Task: estimate the GGA-PBEsol result for WCuPb2O6 (C2/m).
Answer: formation enthalpy -1.5 eV/atom

Q: What does GGA-PBEsol give for Al2GaScAs4 (C2/m)?
A: The atomic volume is 19 Å³/atom.

Q: What does MN15 give for Ti2ZrNbO8 (P422)?
A: The largest on-site spin moment is 0.784 μ_B.

Task: estimate the r²SCAN result for FeNaO3 (R-3).
Answer: magnetic moment 0.0 Bohr magnetons per atom

Task: estimate the PBEsol+U result for NiCaF6 (R-3) (biaxially strained by +1.2% in the (11-20) plane).
Answer: atomic volume 13 Å³/atom

Q: What does GGA-PBEsol give for Ag7Cd (Fm-3m)?
A: The bulk modulus B0 is 113 GPa.

Task: estimate the GGA-PBEsol result for CuAu2Sc3 (P-3m1).
Answer: bulk modulus B0 110 GPa

Q: What does r²SCAN give for InB4N5 (I-4)?
A: The lowest optical phonon frequency at Γ (imaginary shown as negative) is 271.7 cm^-1.

Task: estimate the SevenNet-l3i5 (machine-learned potential) result for Ru2LaLiO6 (P4/mmm).
Answer: atomic volume 12 Å³/atom

Q: What does optPBE-vdW give for Cs2LiFeCl6 (Fm-3m) (remark: not the ground state; doubtful)?
A: The mh* (harmonic average over directions) is 1.216 m0.

Q: What does SevenNet-l3i5 (machine-learned potential) give for In2MnBa2O6 (R-3m)?
A: The atomic volume is 19 Å³/atom.

Task: estimate the rVV10 result for C16H24Cl2N2O4 (P-1) (+2% (001) biaxial strain, out-of-plane dimension fixed).
Answer: strain energy 0.767 meV/atom and mean biaxial stress (tension positive) 0.649 GPa

Q: What does r²SCAN give for In3Au4Sb (Cmmm)?
A: The formation enthalpy is -0.2 eV/atom.

Q: What does GGA-PBEsol give for LuSiO (R-3m) (+1.12% shear strain between [11-20] and [1-100]) (remark: doubtful)?
A: The electron band mass is 0.27 m0.

Task: estimate the DFT-LDA result for AlGdH6 (R-3m).
Answer: largest on-site spin moment 6.898 μ_B

Task: estimate the r²SCAN result for Zn6IrEuBa (P3m1).
Answer: lowest optical phonon frequency at Γ (imaginary shown as negative) 47.61 cm^-1

Q: What does r2SCAN+rVV10 give for tritin tetraoxide (P2_1/c) (biaxially strained by -3% in the (100) plane)?
A: The a-axis length is 8.275 Å, the lattice parameter b is 4.701 Å, the lattice constant c is 5.589 Å, the calculated density is 6.437 g/cc, the mean distance to the closest neighbouring atom is 2.041 Å and the distance from tin to the closest atom in its first coordination shell is 2.023 Å.

Q: What does GGA-PBEsol give for FeTi2N (P6_3/mmc) (lattice parameters set to Hf2FeN values)?
A: The magnetic moment is 0.3 Bohr magnetons per atom.

Q: What does TM give for Ga2Sn5ZrO2 (Amm2) (remark: doubtful)?
A: The density of states N(E) averaged over approximately EF ± 0.2 eV is 0.341 states/eV per atom.

Task: estimate the HSE06@PBE result for KSbF6 (Fm-3m) (+0.5% uniaxial strain along [001]).
Answer: theoretical Eg (direct) 7.826 eV

Q: What does r2SCAN+SOC give for PdSr3Ba (I4mm)?
A: The formation enthalpy is -0.3 eV/atom.

Q: What does rVV10 give for C6H6B2F2O4 (P-1) (remark: doubtful)?
A: The mh* (harmonic average over directions) is 3.636 m0.

Task: estimate the rev-vdW-DF2 result for CBrN (Pmmn) (remark: doubtful).
Answer: mh* (harmonic average over directions) 1.669 m0

Task: estimate the r²SCAN result for TaYb6O12 (R-3) (remark: 4f levels left out).
Answer: theoretical bandgap energy 0.0 eV

Q: What does r2SCAN+D4 give for Ga4In2PSb5 (P3m1)?
A: The formation enthalpy is -0.2 eV/atom.

Q: What does GGA-PBEsol give for ZnCa2O3 (P-3m1)?
A: The bulk modulus B0 is 133 GPa.

Task: estimate the HSE result for Pt4GeTe5 (R-3m) (+2.4% (11-20) biaxial strain, out-of-plane dimension fixed).
Answer: theoretical bandgap energy 0.0 eV

Q: What does r2SCAN+D3(BJ) give for Nb12TiTa2 (I4/m) (-2.25% uniaxial strain parallel to [001])?
A: The density of states N(E) averaged over approximately EF ± 0.4 eV is 1.377 states/eV per atom.

Q: What does HSE give for Ag3AuO6 (P1)?
A: The theoretical Eg (direct) is 1.865 eV.

Task: estimate the AM05 result for Rh2Al3 (I4/mmm).
Answer: density of states N(E) averaged over approximately EF ± 0.2 eV 0.558 states/eV per atom

Task: estimate the HSE result for Ti4ZrFe5 (P4/mmm) (at 6 GPa).
Answer: theoretical bandgap energy 0.0 eV

Task: estimate the rev-vdW-DF2 result for antimony selenide bromide (P3m1).
Answer: absorption edge at α = 10 μm⁻¹ 1.800 eV, reflectivity R(λ = 589 nm) 42.33 %, optical constant n at 589 nm 4.489, extinction coefficient κ (λ = 589 nm) 1.003, optical constant n at 193 nm 0.805 and extinction coefficient κ (λ = 193 nm) 1.528